Formula, Space group, System, Method, Remark, Maximum spin magnetic moment on a single atom [Bohr magnetons]
CaCl2-type GeO2, Pnnm, "N substituting for O, under -1% of biaxial strain in the (100) plane, 1 in 16", PBEsol, doubtful, 0.298